NiAuZn4 in C2/m
functional: r²SCAN
occupation n_3d per Ni atom: 9.1
barycentre of the filled part of the Ni 3d band referenced to the Fermi energy: -1.68 eV
occupation n_5d per Au atom: 9.8
barycentre of the filled part of the Au 5d band referenced to the Fermi energy: -5.46 eV
occupation n_3d per Zn atom: 10
barycentre of the filled part of the Zn 3d band referenced to the Fermi energy: -7.84 eV